First-principles data

compound & symmetry & system & functional & remark & equilibrium activation energy of diffusion by V vacancies, from its most stable site (V-rich) [eV] & equilibrium activation energy of diffusion by N vacancies, from its most stable site (V-rich) [eV] & equilibrium activation energy of diffusion by V vacancies, from its most stable site (N-rich) [eV] & equilibrium activation energy of diffusion by N vacancies, from its most stable site (N-rich) [eV] \\
\hline
VN & P-6m2 & dissolved Pd, rich limits set by the pure elements or spontaneous vacancies, ignoring other compounds & RPBE on r2SCAN geometries & the same calculation in r2SCAN missed its lab check; this route is in doubt & 6.17 & 4.85 & 4.23 & 10.69 \\